Calculated properties

ordered SnS1.5Se0.5 in No. 166
functional: DFT-r2SCAN
G_H: 28.04 GPa
Hill-averaged Young's modulus: 69.13 GPa
C11: 82.36 GPa
C12: 23.43 GPa
C13: 20.46 GPa
C33: 94.65 GPa

1T-nickel ditelluride, neutral Ni vacancy, 27-atom cell, Ni-rich
functional: SevenNet-l3i5 (machine-learned potential)
remark: doubtful: it includes the strain energy of another functional's geometry
formation energy E_f: 0.8 eV

niobium carbide (NbC), (110) film, about 13 Å thick, with Ti for the outermost Nb
functional: DFT-PBE
work function φ: 3.6 eV

sudburyite (palladium antimonide) in No. 194, (10-10) facet, 7.2 Å film
functional: DFT-PBE
calculated energy gap: 0.0 eV
measured: bulk PdSb (B8_1, P63/mmc): band gap = 0 eV (a metal, no gap)

CuAg7Cd4 in P-3m1
functional: PBE+D4
calculated energy gap: 0.0 eV

titanium trisulfide (TiS3), sheet
functional: DFT-HSE06
calculated energy gap: 1.2 eV

Nb3V in No. 51
functional: DFT-PBEsol
remark: without LO-TO splitting
highest phonon wavenumber at q = 0 (without LO–TO splitting): 244 cm⁻¹

CdSnPSb in R3m, (11-20) surface, 4.4 Å film
functional: DFT-PBE
ionization potential: 5.1 eV

Al2AsGa3Sb4 in No. 8, (0 1 0) facet, 6.4 Å film
functional: SCAN
work function φ: 4.9 eV

half-Heusler GePtTi, neutral Ti on the Pt site, 48-atom cell, from the pure elements
functional: DFT-r2SCAN
formation energy E_f: 4.3 eV

BiSbSeTe2 in No. 160, sheet, 3 layers
functional: r2SCAN+D3(BJ)
remark: doubtful
ionization potential: 5.6 eV

NPTi2 in No. 166, (11-20) facet, 7.9 Å film
functional: DFT-PBE
surface energy γ: 1.7 J/m²